Simulation summary

1. tetragonal Cs2AsCl5 [I4mm, No. 107]: PET-MAD-S 1.6 (machine-learned potential) compression modulus 11 GPa
2. Hf3Zn2CdGa6 [C2/m]: PBEsol compression modulus 112 GPa
3. hexagonal Nb4Al3 [P6/mmm, No. 191]: PBEsol compression modulus 165 GPa
4. orthorhombic Ta2TiCN2 [Ama2, No. 40]: SevenNet-l3i5 (machine-learned potential) compression modulus 256 GPa